{"formula": "Cu(100) (clean surface)", "case": "ordered monolayer of the alkyne C12H5F17 (R-C≡CH → RCC* + ½ H2, R = 1H,1H,2H,2H-perfluorodecyl), 2.25 molecules/nm², 1 per cell", "xc": "rev-vdW-DF2", "number of gauche dihedrals in the tail chains [per cell]": 0, "average number of bonds formed with the substrate [per molecule]": 6, "average C–Cu bond length (molecule–surface) [angstrom]": 2.14}
{"formula": "bare anatase TiO₂(101) slab", "case": "ordered monolayer of the phosphonic acid C11H26NO3P (R-PO(OH)2 → RPO3H* + H*, R = 11-aminoundecyl, H* on a surface anion), 3.45 molecules/nm², 2 per cell", "xc": "rev-vdW-DF2", "number of gauche dihedrals in the tail chains [per cell]": 0, "average number of bonds formed with the substrate [per molecule]": 1.5, "average O–Ti bond length (molecule–surface) [angstrom]": 2.00}